Calculated properties

According to TM, Hf substituting for Bi in SrBi2O6 in P-31m (1 in 6) has a total spin magnetic moment of the cell of 0.998 μ_B and a largest local magnetic moment (spin contribution) of 0.109 μ_B.

At the DFT (r2SCAN) level, a neutral native Sr interstitial in orthorhombic Sr2LaNbN4 in Pmn2_1 (32-site supercell) (remark: doubtful: the moment doesn't fit the electron count, so bands are partly filled on this k-mesh) shows a total spin magnetic moment of the cell of 1.891 μ_B and a largest local magnetic moment (spin contribution) of 0.052 μ_B.